- GaMn$_2$Zn (space group I4/mmm, tetragonal): r2SCAN ⟨q$_{Bader}$⟩(Mn) 0.35 e, ⟨q$_{Bader}$⟩(Zn) -0.28 e, ⟨q$_{Bader}$⟩(Ga) -0.42 e
- GeSe$_3$V (space group P$\bar{1}$, triclinic): r2SCAN+rVV10 formation energy -0.62 eV per atom
- SbSe$_3$Te (space group P2$_1$/m, monoclinic): r2SCAN+rVV10 intensity reflection coefficient at 450 nm 48 %, intensity reflection coefficient at 550 nm 42 %, intensity reflection coefficient at 633 nm 40 %, intensity reflection coefficient at 650 nm 39 %
- C$_5$H$_8$O$_3$ (space group C2/c, monoclinic): r2SCAN+rVV10 electron band mass 4.00 m₀
- Sc2CuSi (space group P21/m): r2SCAN 46 component of the elastic stiffness tensor in Voigt notation -1.4 GPa
- MnCoB2 (space group Pmc21): r2SCAN μ_Mn 2.19 μ_B, μ_Co 0.23 μ_B
- InIrO$_6$Ti (space group P4$_2$nm, tetragonal): HSE06 theoretical minimum direct energy gap 1.64 eV
- In$_2$IrPd$_3$Y$_2$ (space group P3m1, trigonal): r2SCAN Fermi-level density of states 0.53 per eV per atom